[HSE06 hybrid DFT] o-HfO2 in Pca21, La_Hf-Al_Hf complex: binding energy (positive if they attract) (Al_Hf(-1) + La_Hf(-1) → Al_Hf–La_Hf(-2)) = 0.20 eV